N on O's site in amorphous InGaZnO4 (cooled at 270 K/ps), charge +1, as N bonded to an O, with O bonded to Zn at 2.05 Å, Zn at 2.18 Å, Zn at 2.27 Å, and N bonded to Ga at 1.91 Å, In at 2.21 Å, In at 2.44 Å; DFT (r2SCAN) (remark: a learned potential made the glass); length of the O–N bond 1.517 Å; maximum harmonic wavenumber ν̃_max of the defect atoms, host held fixed 757 cm⁻¹; net Bader charge of that oxygen atom -0.88 e; net Bader charge of that nitrogen atom -0.84 e